DFT results

amorphous InGaZnO₄ quenched at 3 K/ps, O atom (bonded to 1 In, 1 Ga and 1 Zn; 3.31 Å from the defect) at an O vacancy (charge 0; the missing O was bonded to 2 In, 1 Ga and 1 Zn; nearest metals Zn at 1.5 Å, In at 1.9 Å, Ga at 2.1 Å, In at 3.0 Å and Ga at 3.6 Å); DFT-r2SCAN (remark: not checked against measurements; a learned potential made the glass; includes a lasting rearrangement of the glass; with the core hole its sign may differ); initial-state contribution to the O 1s binding energy shift from the average over O atoms in the defect-free film: -0.33 eV; change in the atom's initial-state O 1s binding energy on introducing the defect: -0.09 eV
amorphous In-Ga mixed oxide with a molar In-to-Ga ratio of 2:1, O atom (bonded to 4 In; 3.50 Å from the defect) at an O vacancy holding one H (charge -1; as H on metal; the missing O was bonded to 2 In and 1 Ga; nearest metals In at 1.8 Å, In at 2.2 Å, Ga at 2.9 Å, Ga at 3.2 Å and Ga at 3.2 Å); DFT-r2SCAN (remark: not checked against measurements; a learned potential made the glass; it may ionize in a larger cell; metals trap two of the electrons, and in HSE06 such forms are almost never as stable as charge +1; without the cell's charged background, about 0.2 eV higher per unit of positive charge; with the core hole its sign may differ); initial-state contribution to the O 1s binding energy shift from the average over O atoms in the defect-free film: 0.10 eV; change in the atom's initial-state O 1s binding energy on introducing the defect: 0.05 eV
amorphous In-Zn mixed oxide with a molar In-to-Zn ratio of 1:3, O atom (bonded to 1 In and 4 Zn; 2.79 Å from the defect) at an O vacancy holding two H (charge 0; as two H on metals; the missing O was bonded to 1 In and 3 Zn; nearest metals Zn at 1.9 Å, Zn at 2.1 Å, Zn at 2.2 Å, In at 2.3 Å and Zn at 3.0 Å); DFT-r2SCAN (remark: not checked against measurements; a learned potential made the glass; with the core hole its sign may differ); initial-state contribution to the O 1s binding energy shift from the average over O atoms in the defect-free film: -0.22 eV; change in the atom's initial-state O 1s binding energy on introducing the defect: -0.09 eV
a-InGaZnO (In:Ga:Zn = 2:1:1), O atom (bonded to 2 In and 2 Zn; 2.94 Å from the defect) at an O vacancy holding two H (charge +2; as one H on metal and a hydroxyl; the missing O was bonded to 2 In and 2 Zn; nearest metals Zn at 1.9 Å, In at 2.2 Å, In at 2.2 Å, Zn at 2.6 Å and Zn at 3.5 Å); DFT-r2SCAN (remark: not checked against measurements; a learned potential made the glass; without the cell's charged background, about 0.2 eV higher per unit of positive charge; with the core hole its sign may differ); initial-state contribution to the O 1s binding energy shift from the average over O atoms in the defect-free film: 0.36 eV; change in the atom's initial-state O 1s binding energy on introducing the defect: 0.14 eV
a-InGaZnO (In:Ga:Zn = 3:1:2), O atom (bonded to 3 In and 1 Zn; 3.05 Å from the defect) at interstitial H (charge -1; as H on metal; nearest metals Zn at 1.7 Å, In at 1.9 Å, Ga at 2.4 Å, Zn at 3.2 Å and In at 3.3 Å); DFT-r2SCAN (remark: not checked against measurements; a learned potential made the glass; usually not the lowest form at this charge; without the cell's charged background, about 0.2 eV higher per unit of positive charge; with the core hole its sign may differ); initial-state contribution to the O 1s binding energy shift from the average over O atoms in the defect-free film: -0.09 eV; change in the atom's initial-state O 1s binding energy on introducing the defect: -0.19 eV
a-InGaZnO (In:Ga:Zn = 2:1:2), O atom (bonded to 2 In and 1 Ga; 2.72 Å from the defect) at interstitial H (charge -1; as H on metal; nearest metals In at 1.9 Å, In at 2.0 Å, Zn at 3.1 Å, Zn at 3.2 Å and In at 3.3 Å); DFT-r2SCAN (remark: not checked against measurements; a learned potential made the glass; the structure isn't a minimum in HSE06; usually not the lowest form at this charge; without the cell's charged background, about 0.2 eV higher per unit of positive charge; with the core hole its sign may differ); initial-state contribution to the O 1s binding energy shift from the average over O atoms in the defect-free film: -0.41 eV; change in the atom's initial-state O 1s binding energy on introducing the defect: 0.10 eV
a-InGaZnO (In:Ga:Zn = 4:1:1), O atom (bonded to 2 In and 2 Ga; 3.96 Å from the defect) at an O vacancy holding one H (charge +1; as H on metal; the missing O was bonded to 3 In and 1 Ga; nearest metals In at 2.1 Å, Ga at 2.2 Å, In at 2.3 Å, In at 2.7 Å and Zn at 3.0 Å); DFT-r2SCAN (remark: not checked against measurements; a learned potential made the glass; without the cell's charged background, about 0.2 eV higher per unit of positive charge; with the core hole its sign may differ); initial-state contribution to the O 1s binding energy shift from the average over O atoms in the defect-free film: 0.59 eV; change in the atom's initial-state O 1s binding energy on introducing the defect: 0.25 eV
a-InGaZnO (In:Ga:Zn = 1:2:1), O atom (bonded to 1 In, 1 Ga and 1 Zn; 3.89 Å from the defect) at an O vacancy holding one H (charge +1; as H on metal; the missing O was bonded to 1 In and 2 Ga; nearest metals Ga at 1.8 Å, In at 1.9 Å, Ga at 2.2 Å, Ga at 3.6 Å and Ga at 3.7 Å); DFT-r2SCAN (remark: not checked against measurements; a learned potential made the glass; includes a lasting rearrangement of the glass; without the cell's charged background, about 0.2 eV higher per unit of positive charge; with the core hole its sign may differ); initial-state contribution to the O 1s binding energy shift from the average over O atoms in the defect-free film: -0.15 eV; change in the atom's initial-state O 1s binding energy on introducing the defect: -0.09 eV
amorphous In-Ga-Zn oxide (In:Ga:Zn = 3:1:1), O atom (bonded to 2 In and 1 Ga; 3.45 Å from the defect) at interstitial H (charge -1; as a hydroxyl; nearest metals In at 2.7 Å, In at 2.8 Å, In at 2.9 Å, Ga at 2.9 Å and Zn at 3.1 Å); DFT-r2SCAN (remark: not checked against measurements; a learned potential made the glass; it may ionize in a larger cell; metals trap two of the electrons, and in HSE06 such forms are almost never as stable as charge +1; includes a lasting rearrangement of the glass; without the cell's charged background, about 0.2 eV higher per unit of positive charge; with the core hole its sign may differ); initial-state contribution to the O 1s binding energy shift from the average over O atoms in the defect-free film: -0.11 eV; change in the atom's initial-state O 1s binding energy on introducing the defect: 0.17 eV
a-InGaZnO (In:Ga:Zn = 4:2:3), O atom (bonded to 2 In and 2 Zn; 3.84 Å from the defect) at an O vacancy holding one H (charge -1; as H on metal; the missing O was bonded to 2 In and 1 Zn; nearest metals In at 1.7 Å, In at 2.1 Å, Zn at 2.1 Å, In at 3.4 Å and In at 3.5 Å); DFT-r2SCAN (remark: not checked against measurements; a learned potential made the glass; metals trap two of the electrons, and in HSE06 such forms are almost never as stable as charge +1; without the cell's charged background, about 0.2 eV higher per unit of positive charge; with the core hole its sign may differ); initial-state contribution to the O 1s binding energy shift from the average over O atoms in the defect-free film: -0.19 eV; change in the atom's initial-state O 1s binding energy on introducing the defect: -0.35 eV